Relaxed structures from a DFT study of interstitial C near the interface of amorphous Al2O3 on amorphous InGaZn4O7

They can include metastable forms and reference structures, such as a clean host or a free molecule. Learned potentials proposed many of the starting structures, and made any amorphous part.

A periodic cell (Al52CGa11In11O155Zn44), relaxed in r2SCAN:
274
Lattice="11 0 0 0 11 0 0 0 25.5228" pbc="T T T"
Al 3.525 1.345 0.024
Zn 3.516 4.377 0.054
O 8.518 7.801 0.145
Zn 0.38 1.347 0.222
O 5.505 3.966 0.176
Ga 6.581 0.578 0.35
Al 10.627 4.61 0.415
Zn 2.216 7.008 0.402
Zn 10.47 7.906 0.443
Zn 5.057 8.714 0.387
O 6.934 9.777 0.557
In 7.516 5.858 0.671
O 3.158 8.874 0.776
O 2.968 5.61 1.433
O 5.974 7.246 1.42
O 3.931 1.887 1.664
Zn 8.667 2.237 1.744
O 6.895 1.365 2.046
O 10.486 1.553 2.016
O 7.769 3.964 2.12
O 0.866 7.62 2.101
In 7.729 8.505 2.097
O 10.81 4.516 2.207
In 5.707 3.206 2.265
Zn 4.453 6.524 2.372
O 8.629 6.616 2.527
Zn 1.349 5.719 2.604
Zn 2.374 8.906 2.646
Zn 10.789 10.865 2.892
Ga 3.071 0.97 3.05
O 9.543 9.374 2.971
O 1.723 10.68 3.074
Zn 0.379 2.815 3.247
O 4.876 4.893 3.323
In 8.957 4.863 3.648
Zn 10.503 7.718 3.556
O 3.803 7.915 3.625
O 6.96 9.601 3.664
O 4.441 0.007 3.801
Zn 6.349 0.631 3.805
O 2.207 2.45 3.829
O 5.53 2.519 4.37
Zn 5.266 8.976 4.445
O 1.961 5.479 4.461
Ga 8.657 10.024 4.624
In 3.448 3.871 4.689
O 10.213 3.389 4.759
Zn 5.761 5.773 4.824
O 10.306 0.144 4.86
O 0.942 8.386 4.87
O 9.967 6.335 5.024
Zn 2.623 7.314 5.09
O 7.683 0.463 5.346
O 7.584 5.044 5.292
Zn 1.043 10.322 5.318
O 6.366 7.408 5.572
Zn 4.344 0.58 5.669
In 0.392 4.85 5.775
O 8.931 8.657 5.827
Zn 9.468 1.591 5.931
Ga 8.138 6.882 5.93
O 4.687 4.678 6.1
O 2.501 0.286 6.189
In 6.49 3.256 6.175
O 5.055 9.784 6.211
In 10.765 7.97 6.628
O 1.873 3.613 6.67
O 3.301 7.733 6.84
Zn 6.66 10.82 6.903
O 5.431 1.486 7.037
Zn 1.568 1.683 7.028
O 8.234 2.481 7.15
Zn 5.402 8.172 7.25
O 0.601 6.19 7.443
O 0.829 9.539 7.43
Zn 2.925 9.628 7.379
O 10.756 1.51 7.604
O 8.771 6.902 7.745
Zn 4.717 5.135 7.983
O 6.284 4.052 8.211
Zn 2.385 6.812 8.232
O 6.78 9.618 8.41
Zn 9.743 2.886 8.547
Ga 2.016 3.854 8.534
O 5.63 6.773 8.543
Zn 4.273 1.206 8.572
Zn 0.099 10.86 8.634
Zn 7.027 2.36 8.786
O 2.602 2.136 8.901
Zn 7.332 5.635 8.858
O 3.893 10.32 8.932
Zn 10.273 5.738 8.957
O 3.156 5.144 9.137
In 8.367 8.523 9.171
O 8.825 4.482 9.348
O 0.434 4.03 9.421
O 9.56 10.151 9.677
O 5.726 1.403 9.932
O 2.38 7.742 9.859
O 8.595 2.052 10.07
Zn 5.719 10.237 10.065
O 10.454 7.162 10.258
O 1.195 10.979 10.26
O 7.554 7.081 10.431
Zn 5.548 7.286 10.403
In 2.872 9.619 10.686
Ga 8.594 0.378 10.807
In 2.173 1.708 10.986
Ga 8.449 3.687 11.107
Ga 1.1 7.272 11.06
Zn 3.491 5.12 11.22
O 6.626 3.914 11.34
O 4.79 8.85 11.251
O 7.225 10.329 11.313
Ga 5.435 2.482 11.384
Zn 0.434 4.409 11.382
Zn 10.814 9.992 11.41
O 3.733 3.198 11.522
Zn 9.001 6.953 11.744
O 3.514 0.32 11.811
O 9.63 4.947 11.844
O 4.959 6.148 11.947
O 1.726 5.778 12.048
O 1.216 8.819 12.048
O 9.793 0.424 12.187
O 0.738 2.667 12.159
O 9.42 8.651 12.654
Zn 6.486 5.306 12.768
O 8.467 2.646 12.878
Zn 4.754 7.852 12.981
Zn 7.758 9.586 13.016
O 5.655 1.624 13.118
Ga 10.194 1.986 13.13
Al 4.14 0.535 13.415
O 8.013 6.232 13.608
Zn 0.033 8.579 13.691
Zn 9.679 5.284 13.797
O 3.031 7.529 13.88
Zn 4.32 3.262 14.039
Al 2.025 6.069 14.022
Ga 7.122 2.424 14.109
Zn 1.579 2.688 14.14
O 6.358 8.331 14.1
O 2.729 4.422 14.226
O 0.244 6.663 14.231
O 3.201 1.667 14.274
O 6.188 4.072 14.323
O 4.244 9.988 14.337
O 0.21 1.249 14.422
O 10.533 3.727 14.393
O 7.217 10.652 14.593
O 1.258 9.623 14.829
Al 2.877 8.918 14.942
Al 7.578 7.312 14.966
Al 5.804 9.768 15.255
Al 0.385 10.992 15.551
O 7.806 1.897 15.76
O 9.064 7.803 15.826
O 9.724 10.417 15.941
Al 8.142 0.189 15.964
Al 5.898 4.766 16.049
O 4.346 5.677 16.001
O 1.842 6 16.003
O 4.601 3.233 16.149
Al 10.758 3.762 16.113
Al 2.977 4.408 16.138
Al 0.202 6.701 16.058
O 6.811 6.375 16.223
O 1.495 3.243 16.259
O 5.317 0.172 16.569
O 10.113 5.41 16.595
O 3.203 8.404 16.589
O 6.404 8.91 16.695
Al 9.742 8.953 16.943
O 7.406 4.152 16.961
O 0.938 0.506 17.061
Al 4.851 1.802 17.148
O 0.35 8.195 17.053
O 9.86 2.843 17.249
Al 3.49 6.47 17.389
Al 1.621 1.984 17.531
Al 7.946 2.526 17.534
Al 8.534 5.381 17.528
O 7.727 0.036 17.705
Al 6.383 7.452 17.781
Al 1.941 8.653 17.827
O 3.08 4.69 17.932
O 3.288 1.559 17.967
Al 6.069 10.262 17.98
O 6.174 2.366 18.247
O 5.008 6.508 18.431
O 7.745 6.595 18.568
O 2.399 7.17 18.614
O 9.453 9.41 18.628
O 1.107 2.925 18.936
O 2.273 10.02 18.856
O 5.838 8.816 19.027
O 8.771 1.889 19.106
Al 10.186 3.065 19.088
O 9.164 4.576 19.082
Al 8.902 0.115 19.219
O 5.103 0.206 19.345
Al 3.334 0.376 19.288
Al 2.519 4.167 19.479
Al 5.846 3.016 19.856
Al 9.969 8.512 20.037
O 6.479 4.667 20.108
O 1.125 5.262 20.077
Al 8.18 5.619 20.149
Al 5.184 5.869 20.069
O 0.695 8.403 20.103
O 10.66 0.215 20.195
O 4.04 3.006 20.198
Al 1.955 6.954 20.317
O 9.308 7.004 20.445
Al 1.163 10.135 20.386
Al 4.915 8.577 20.515
O 7.699 10.605 20.467
O 3.555 5.506 20.635
O 2.365 0.457 20.781
Al 6.088 0.225 20.89
O 10.512 3.024 20.917
O 3.198 8.28 20.957
O 6.349 2.001 21.222
O 5.792 7.139 21.164
Al 0.55 4.33 21.423
Al 10.668 1.399 21.605
O 5.086 9.925 21.593
O 9.539 9.162 21.652
Al 3.849 2.772 21.966
O 2.196 3.688 22.05
O 8.424 5.563 22.035
O 1.775 6.61 22.139
O 9.052 1.108 22.201
Al 9.007 7.309 22.177
Al 8.347 10.402 22.182
O 0.902 10.064 22.343
Al 3.263 5.409 22.526
Al 2.264 0.332 22.575
O 3.901 1.171 22.693
Al 2.89 8.097 22.742
O 6.705 0.151 22.801
Al 7.503 1.816 22.754
O 4.649 4.134 22.832
O 0.95 1.627 22.939
O 7.594 8.008 22.944
O 10.814 4.712 23.011
O 4.157 6.886 23.145
Al 5.927 7.278 23.056
O 7.446 3.519 23.309
O 10.397 7.468 23.291
Al 4.969 10.515 23.339
Al 8.939 4.586 23.372
Al 10.57 9.304 23.367
O 3.167 9.864 23.477
Al 0.792 6.353 23.691
Al 1.535 3.301 23.831
O 8.922 9.995 23.875
Al 5.98 4.315 23.998
O 2.243 5.099 24.076
O 5.699 8.877 24.073
O 6.485 5.969 24.2
O 1.887 7.869 24.232
Al 7.646 8.932 24.535
C 7.96 1.476 24.709
O 3.011 2.743 24.678
O 4.905 0.356 25.036
Al 2.05 9.597 25.023
O 9.037 4.785 25.14
O 0.232 9.533 25.083
O 9.007 1.81 25.32
O 0.448 3.223 25.254
O 2.052 0.358 25.496
O 0.313 6.157 25.459

A periodic cell (Al52CGa11In11O155Zn44), relaxed in r2SCAN:
274
Lattice="11 0 0 0 11 0 0 0 25.5228" pbc="T T T"
O 2.159 0.332 0.03
Al 3.604 1.359 0.13
Zn 0.547 1.348 0.238
O 8.555 7.777 0.154
Al 10.701 4.576 0.349
Zn 2.215 7.027 0.427
Zn 10.517 7.91 0.416
Zn 5.089 8.659 0.402
Ga 6.643 0.566 0.536
O 5.923 3.036 0.531
In 7.624 5.841 0.623
O 6.988 9.762 0.605
O 3.205 8.867 0.807
O 6.019 7.156 1.404
Zn 8.611 2.307 1.474
O 2.927 5.631 1.476
O 3.926 1.805 1.807
O 10.433 1.556 1.871
O 7.741 3.967 2.138
O 10.843 4.464 2.138
O 0.848 7.619 2.081
In 7.744 8.448 2.118
O 6.952 1.268 2.236
Zn 4.478 6.44 2.37
O 8.727 6.597 2.526
In 5.707 3.048 2.63
Zn 1.323 5.699 2.608
Zn 2.372 8.876 2.659
Zn 10.713 10.899 2.848
O 9.521 9.365 2.994
Ga 3.024 0.903 3.136
O 1.656 10.635 3.109
Zn 0.338 2.785 3.191
O 4.839 4.829 3.412
Zn 10.478 7.678 3.529
O 3.796 7.84 3.627
In 8.929 4.83 3.656
O 6.948 9.434 3.737
Zn 6.34 0.372 3.832
O 4.411 10.898 3.836
O 2.133 2.401 3.877
O 1.896 5.454 4.479
Zn 5.204 8.9 4.514
O 5.322 2.408 4.609
O 10.189 3.373 4.724
Ga 8.674 9.974 4.659
O 10.291 0.145 4.841
In 3.343 3.839 4.788
O 0.919 8.354 4.845
Zn 5.693 5.76 4.907
O 9.907 6.307 5.057
Zn 2.593 7.27 5.089
O 7.527 4.99 5.289
Zn 1.056 10.318 5.268
O 7.655 0.384 5.369
O 6.354 7.369 5.65
Zn 4.402 0.642 5.688
In 0.33 4.827 5.789
Zn 9.445 1.57 5.923
O 8.93 8.636 5.895
Ga 8.131 6.847 5.968
O 2.531 0.306 6.149
O 4.624 4.666 6.169
In 6.455 3.26 6.257
O 5.016 9.771 6.255
In 10.788 7.971 6.622
O 1.837 3.597 6.668
O 3.285 7.708 6.827
Zn 6.659 10.762 6.945
Zn 1.549 1.649 7.014
O 8.229 2.475 7.14
O 5.497 1.439 7.16
Zn 5.405 8.158 7.309
Zn 2.972 9.635 7.325
O 0.576 6.18 7.444
O 0.851 9.56 7.382
O 10.74 1.498 7.592
O 8.723 6.846 7.782
Zn 4.684 5.107 8.05
Zn 2.375 6.806 8.228
O 6.252 4.021 8.275
O 6.763 9.547 8.436
Zn 9.714 2.867 8.543
Ga 1.984 3.837 8.534
Zn 4.247 1.177 8.615
O 5.587 6.744 8.588
Zn 0.096 10.842 8.613
Zn 6.986 2.292 8.788
O 2.582 2.124 8.893
Zn 7.299 5.617 8.896
Zn 10.232 5.726 8.948
O 3.879 10.291 8.94
O 3.101 5.132 9.162
In 8.376 8.485 9.205
O 0.396 4.01 9.405
O 8.799 4.458 9.353
O 9.553 10.143 9.657
O 2.338 7.745 9.845
O 5.697 1.366 9.981
O 8.561 2.029 10.057
Zn 5.701 10.212 10.08
O 10.407 7.167 10.239
O 1.181 10.977 10.243
Zn 5.524 7.28 10.433
O 7.524 7.059 10.461
In 2.85 9.61 10.687
Ga 8.58 0.359 10.795
In 2.149 1.702 10.982
Ga 1.056 7.276 11.04
Ga 8.422 3.671 11.098
Zn 3.454 5.114 11.241
O 6.603 3.912 11.346
O 4.762 8.844 11.269
O 7.226 10.291 11.297
Ga 5.414 2.484 11.395
Zn 0.403 4.404 11.363
Zn 10.803 10.005 11.395
O 3.708 3.191 11.526
O 3.469 0.314 11.828
O 9.603 4.938 11.835
Zn 8.977 6.944 11.762
O 1.682 5.783 12.029
O 4.926 6.135 11.966
O 1.188 8.819 12.034
O 0.723 2.672 12.15
O 9.78 0.429 12.172
O 9.399 8.654 12.643
Zn 6.472 5.311 12.764
O 8.448 2.637 12.863
Zn 4.733 7.841 12.997
Zn 7.742 9.582 13.014
O 5.636 1.623 13.126
Ga 10.18 1.991 13.12
Al 4.118 0.539 13.42
O 8.001 6.234 13.604
Zn 0.009 8.601 13.678
Zn 9.661 5.274 13.784
O 2.991 7.541 13.852
Zn 4.305 3.279 14.034
Al 1.978 6.084 13.991
Ga 7.109 2.429 14.1
Zn 1.573 2.689 14.13
O 6.344 8.325 14.101
O 2.715 4.441 14.189
O 0.189 6.678 14.188
O 3.199 1.673 14.302
O 6.184 4.078 14.319
O 4.228 9.986 14.328
O 0.211 1.239 14.391
O 10.509 3.715 14.377
O 7.209 10.645 14.585
O 1.236 9.626 14.828
Al 2.855 8.922 14.922
Al 7.579 7.317 14.961
Al 5.79 9.766 15.242
Al 0.361 -0.001 15.54
O 7.798 1.898 15.746
O 9.064 7.816 15.828
O 1.79 6.023 15.932
O 9.706 10.42 15.937
Al 8.125 0.19 15.959
Al 5.886 4.788 16.038
O 4.342 5.723 15.963
Al 0.15 6.729 16.018
O 4.583 3.272 16.134
Al 10.746 3.775 16.096
Al 2.945 4.47 16.095
O 1.485 3.264 16.225
O 6.828 6.379 16.224
O 5.329 0.168 16.534
O 10.091 5.418 16.565
O 3.19 8.417 16.569
O 6.386 8.913 16.689
O 0.885 0.539 17.049
O 7.383 4.157 16.972
Al 9.726 8.971 16.961
Al 4.827 1.796 17.067
O 0.327 8.2 17.052
O 9.839 2.863 17.231
Al 3.519 6.524 17.372
Al 1.608 2.003 17.495
Al 7.948 2.531 17.512
Al 8.534 5.377 17.519
O 7.736 0.038 17.711
Al 6.429 7.471 17.785
Al 1.917 8.663 17.805
O 3.274 1.528 17.892
O 3.043 4.77 17.868
Al 6.081 10.26 17.965
O 6.152 2.334 18.177
O 5.031 6.561 18.403
O 7.791 6.617 18.556
O 2.421 7.214 18.602
O 9.464 9.436 18.659
O 2.213 10.044 18.817
O 1.086 2.959 18.884
O 8.772 1.916 19.095
Al 10.188 3.079 19.087
O 9.173 4.588 19.079
O 5.984 8.831 19.068
Al 8.934 0.152 19.234
Al 3.321 0.353 19.219
O 5.076 0.129 19.312
Al 2.486 4.213 19.404
Al 5.721 3.12 19.679
O 3.909 3.137 19.99
O 6.454 4.71 20.035
O 1.133 5.293 20.062
Al 8.193 5.64 20.136
Al 5.188 5.954 20.057
O 0.73 8.414 20.13
Al 10.004 8.514 20.053
O 10.68 0.249 20.235
Al 2.036 6.975 20.312
Al 1.191 10.145 20.404
O 9.335 7.007 20.464
O 3.541 5.644 20.571
Al 5.044 8.678 20.567
O 7.743 10.821 20.553
O 2.445 0.445 20.767
Al 6.089 0.375 20.846
O 10.547 3.014 20.93
O 3.31 8.386 20.971
O 5.845 2.09 21.105
O 5.853 7.178 21.176
Al 0.614 4.323 21.402
O 9.525 9.195 21.639
Al 10.762 1.41 21.656
Al 4.134 2.668 21.746
O 5.311 10.012 21.676
O 2.247 3.716 22.017
O 8.378 5.563 22.029
O 1.845 6.671 22.125
Al 9.025 7.318 22.189
Al 8.392 10.476 22.221
O 0.96 10.075 22.342
Al 3.297 5.383 22.444
O 9.277 1.077 22.522
O 4.745 4.194 22.496
Al 2.36 0.332 22.569
O 3.952 1.192 22.74
Al 2.974 8.107 22.747
O 1.081 1.623 22.928
O 10.846 4.815 22.932
O 6.851 0.353 23.022
O 7.625 7.98 22.991
O 4.215 6.863 23.142
Al 5.969 7.265 23.077
O 7.73 3.341 23.22
Al 9.062 4.574 23.294
O 10.443 7.497 23.272
Al 10.617 9.323 23.365
Al 5.072 10.625 23.401
Al 6.188 4.252 23.492
O 3.256 9.883 23.499
Al 7.981 1.635 23.582
Al 0.847 6.37 23.65
Al 1.689 3.25 23.786
O 8.964 9.951 23.897
O 2.29 5.088 24.035
O 6.578 5.857 24.128
O 5.755 8.887 24.113
O 1.959 7.874 24.238
Al 7.681 8.928 24.56
O 3.046 2.745 24.802
Al 2.124 9.594 25.025
O 5.033 0.429 25.116
O 0.408 3.162 25.097
O 9.094 4.72 25.099
O 0.3 9.543 25.075
C 5.387 3.805 25.21
O 8.095 1.452 25.31
O 0.349 6.144 25.413
Zn 3.597 4.577 25.49

A periodic cell (Al52CGa11In11O155Zn44), relaxed in r2SCAN:
274
Lattice="11 0 0 0 11 0 0 0 25.5228" pbc="T T T"
Al 3.552 1.288 0.099
Zn 3.359 4.42 0.097
Zn 0.454 1.328 0.231
O 8.522 7.829 0.17
Al 10.691 4.578 0.345
Ga 6.512 0.85 0.39
Zn 2.235 7.059 0.446
Zn 10.489 7.883 0.395
Zn 5.086 8.931 0.424
O 5.436 3.791 0.596
In 7.578 5.87 0.622
O 6.969 9.943 0.563
O 3.165 8.9 0.803
O 6.01 7.267 1.376
Zn 8.612 2.312 1.515
O 3.001 5.649 1.467
O 3.902 1.8 1.751
O 10.428 1.581 1.902
O 7.724 4.012 2.105
O 10.856 4.488 2.134
O 0.86 7.613 2.079
In 7.724 8.547 2.063
O 6.884 1.397 2.199
Zn 4.535 6.53 2.381
O 8.716 6.655 2.533
In 5.692 3.128 2.632
Zn 1.34 5.72 2.605
Zn 2.349 8.911 2.659
Zn 10.714 10.925 2.868
O 9.512 9.404 2.991
Ga 3.027 0.942 3.128
O 1.657 10.676 3.105
Zn 0.342 2.817 3.198
O 4.835 4.913 3.435
Zn 10.447 7.698 3.5
In 8.913 4.876 3.642
O 3.782 7.891 3.626
O 6.939 9.47 3.724
Zn 6.35 0.394 3.752
O 4.422 10.942 3.819
O 2.148 2.451 3.851
O 1.895 5.482 4.474
Zn 5.195 8.948 4.51
O 5.254 2.48 4.612
O 10.175 3.412 4.713
Ga 8.666 10.002 4.657
In 3.35 3.877 4.805
O 0.908 8.384 4.822
O 10.287 0.171 4.853
Zn 5.68 5.816 4.935
O 9.899 6.34 5.062
Zn 2.583 7.304 5.083
O 7.637 0.426 5.333
O 7.516 5.022 5.283
Zn 1.055 10.345 5.273
Zn 4.41 0.695 5.665
O 6.36 7.419 5.66
In 0.323 4.856 5.782
Zn 9.434 1.599 5.916
O 8.924 8.675 5.904
Ga 8.132 6.881 5.968
O 2.537 0.344 6.134
O 4.62 4.713 6.194
In 6.443 3.301 6.258
O 5.002 9.811 6.251
In 10.79 7.998 6.605
O 1.831 3.622 6.661
O 3.283 7.734 6.82
Zn 6.655 10.796 6.921
Zn 1.544 1.671 7.009
O 8.222 2.503 7.131
O 5.5 1.474 7.154
Zn 5.408 8.196 7.311
Zn 2.988 9.668 7.305
O 0.576 6.208 7.436
O 0.86 9.586 7.365
O 10.736 1.517 7.589
O 8.722 6.868 7.783
Zn 4.688 5.137 8.073
Zn 2.376 6.83 8.221
O 6.254 4.045 8.285
O 6.763 9.583 8.418
Zn 9.713 2.886 8.538
Ga 1.986 3.855 8.528
Zn 4.249 1.194 8.607
O 5.593 6.777 8.589
Zn 0.099 10.858 8.606
Zn 6.985 2.309 8.782
O 2.583 2.141 8.886
Zn 7.307 5.638 8.895
Zn 10.236 5.744 8.944
O 3.883 10.308 8.937
O 3.096 5.151 9.167
In 8.364 8.509 9.196
O 0.397 4.026 9.399
O 8.803 4.473 9.353
O 9.559 10.15 9.649
O 2.348 7.753 9.848
O 5.7 1.374 9.976
O 8.561 2.037 10.051
Zn 5.702 10.228 10.076
O 10.423 7.167 10.249
O 1.184 10.983 10.238
Zn 5.532 7.294 10.438
O 7.532 7.075 10.458
In 2.854 9.618 10.682
Ga 8.586 0.366 10.789
In 2.154 1.708 10.974
Ga 1.071 7.277 11.046
Ga 8.424 3.676 11.096
Zn 3.461 5.114 11.242
O 4.767 8.857 11.272
O 7.237 10.287 11.286
Ga 5.417 2.483 11.398
O 6.606 3.911 11.352
Zn 0.405 4.408 11.357
Zn 10.808 10.002 11.39
O 3.713 3.192 11.523
O 3.471 0.319 11.827
O 9.606 4.936 11.836
Zn 8.988 6.945 11.756
O 1.689 5.78 12.034
O 4.933 6.139 11.963
O 1.196 8.824 12.036
O 0.729 2.675 12.148
O 9.787 0.431 12.164
O 9.405 8.654 12.642
Zn 6.473 5.309 12.769
O 8.453 2.633 12.864
Zn 4.73 7.842 12.995
Zn 7.744 9.573 13.007
O 5.64 1.616 13.127
Ga 10.187 1.989 13.118
Al 4.12 0.53 13.421
O 8.005 6.228 13.605
Zn 0.015 8.594 13.677
Zn 9.662 5.266 13.784
O 2.994 7.529 13.857
Zn 4.314 3.265 14.042
Al 1.982 6.071 13.993
Ga 7.116 2.422 14.101
Zn 1.581 2.68 14.126
O 6.344 8.31 14.102
O 2.727 4.432 14.191
O 0.193 6.67 14.19
O 3.205 1.662 14.309
O 6.191 4.071 14.323
O 4.228 9.973 14.327
O 0.218 1.229 14.385
O 10.515 3.708 14.376
O 7.213 10.623 14.587
O 1.24 9.613 14.834
Al 2.858 8.908 14.929
Al 7.579 7.303 14.965
Al 5.791 9.748 15.242
Al 0.365 10.991 15.537
O 7.799 1.88 15.748
O 9.061 7.808 15.829
O 1.789 6.001 15.933
O 9.713 10.409 15.94
Al 8.128 0.172 15.959
Al 5.892 4.771 16.044
O 4.35 5.709 15.976
Al 0.153 6.712 16.017
O 4.594 3.256 16.14
Al 10.753 3.765 16.094
Al 2.949 4.46 16.099
O 1.492 3.254 16.223
O 6.84 6.36 16.234
O 5.334 0.149 16.532
O 10.091 5.405 16.568
O 3.194 8.396 16.575
O 6.363 8.884 16.694
O 0.89 0.529 17.046
O 7.386 4.139 16.978
Al 9.732 8.956 16.96
Al 4.833 1.776 17.07
O 0.33 8.177 17.056
O 9.848 2.848 17.226
Al 3.537 6.502 17.392
Al 1.615 1.991 17.488
Al 7.955 2.516 17.513
Al 8.538 5.357 17.527
O 7.736 0.002 17.709
Al 6.44 7.449 17.797
Al 1.92 8.632 17.806
O 3.277 1.51 17.891
O 3.056 4.748 17.877
Al 6.078 10.229 17.961
O 6.158 2.308 18.186
O 5.043 6.542 18.426
O 7.796 6.59 18.572
O 2.432 7.19 18.614
O 9.462 9.4 18.661
O 2.199 10.018 18.812
O 1.096 2.938 18.883
O 8.778 1.889 19.083
Al 10.196 3.052 19.083
O 9.177 4.557 19.081
O 6.008 8.81 19.085
Al 8.936 0.125 19.227
Al 3.306 0.327 19.21
O 5.061 0.102 19.294
Al 2.501 4.182 19.412
Al 5.725 3.092 19.689
O 3.916 3.103 20.008
O 6.463 4.673 20.048
O 1.156 5.27 20.063
Al 5.21 5.927 20.078
O 0.73 8.388 20.147
Al 9.999 8.467 20.05
O 10.669 0.226 20.207
Al 8.202 5.602 20.151
Al 2.051 6.947 20.325
Al 1.168 10.126 20.388
O 9.361 6.952 20.475
O 7.732 10.819 20.548
O 3.574 5.592 20.601
Al 5.076 8.633 20.59
O 2.428 0.419 20.759
Al 6.073 0.351 20.805
O 10.564 2.986 20.922
O 3.338 8.335 20.977
O 5.843 2.054 21.113
O 5.88 7.139 21.207
Al 0.622 4.302 21.398
Al 10.78 1.375 21.639
O 9.468 9.148 21.622
O 5.333 9.996 21.667
Al 4.14 2.624 21.764
O 2.257 3.691 22.017
O 8.372 5.542 22.038
O 1.86 6.631 22.132
Al 9.013 7.29 22.198
Al 8.382 10.47 22.207
O 0.897 10.098 22.327
O 9.298 1.036 22.494
Al 3.319 5.327 22.471
Al 2.34 0.298 22.562
O 4.745 4.093 22.622
O 3.935 1.147 22.744
Al 2.996 8.051 22.752
O 1.083 1.616 22.926
O 10.859 4.787 22.933
O 6.858 0.342 23.093
Al 5.976 7.162 23.142
O 7.632 7.862 23.095
O 7.802 3.297 23.179
O 4.219 6.8 23.157
Al 9.075 4.561 23.293
O 10.45 7.475 23.261
Al 10.591 9.3 23.354
O 3.216 9.831 23.448
Al 5.048 10.563 23.386
Al 8.053 1.604 23.597
Al 6.21 4.057 23.599
Al 0.855 6.353 23.653
Al 1.687 3.216 23.766
O 8.95 9.931 23.867
O 2.291 5.048 24.045
O 5.74 8.845 24.096
O 6.472 5.695 24.213
O 1.962 7.842 24.235
Al 7.634 8.976 24.567
O 3.114 2.743 24.775
Al 2.089 9.577 24.995
O 4.862 0.196 25.124
O 0.451 3.167 25.121
O 9.093 4.751 25.093
O 0.274 9.503 25.059
O 8.242 1.481 25.321
C 5.865 2.916 25.256
O 0.366 6.138 25.419
O 2.071 0.339 25.468
